When neutral La on the Mg site (La_Mg) in MgLa7 [Fm-3m, cubic] (supercell of 32 atoms) is calculated with r²SCAN, the density of states within about 0.4 eV of the Fermi level is 1.336 states/eV per atom. When Ti2Ir3Rh3 [P-6m2, hexagonal] is calculated with r²SCAN, the density of states within about 0.4 eV of the Fermi level is 0.758 states/eV per atom. We ran GGA-PBEsol on Ni3Cu2Al [P-3, trigonal] and found that its density of states within about 0.4 eV of the Fermi level is 0.910 states/eV per atom. When Pt5GeP [P4/mmm, tetragonal] is calculated with TASK, the density of states within about 0.4 eV of the Fermi level is 0.383 states/eV per atom. We ran GGA-PBEsol on neutral Ge on the Ni site (Ge_Ni) in Hf4NiGe [I422, tetragonal] (supercell of 24 atoms) and found that its density of states within about 0.4 eV of the Fermi level is 0.934 states/eV per atom. When neutral Fe on the Co site (Fe_Co) in Fe5Co [P4/mmm, tetragonal] (supercell of 24 atoms) is calculated with SCAN+rVV10, the density of states within about 0.4 eV of the Fermi level is 0.705 states/eV per atom, the spin polarisation near the Fermi level is -24.42 %, the net spin moment of the cell is 58.93 μB and the largest spin moment on one atom is 2.667 μB. When a neutral Ni self-interstitial (Ni_i) in Ni2AuSn4 [R-3m, rhombohedral] (supercell of 28 atoms) is calculated with GGA-PBEsol, the density of states within about 0.4 eV of the Fermi level is 0.378 states/eV per atom. We ran r2SCAN+SOC on V2Nb2C3Si [P3m1, trigonal] and found that its density of states within about 0.4 eV of the Fermi level is 0.530 states/eV per atom.